First-principles data

trigonal Cs2KNb3O9 [P3m1] | DFT-HSE06 (remark: doubtful: it includes the strain energy of another functional's geometry) | excess enthalpy over a mechanical mixture of R3m KNbO3 and R3m CsNbO3 19.33 meV per atom
CsK2Nb3O9 [P3m1] | DFT-r2SCAN (remark: doubtful: the cell and its end members may not have kept one structure) | excess enthalpy over a mechanical mixture of R3m KNbO3 and R3m CsNbO3 20.92 meV per atom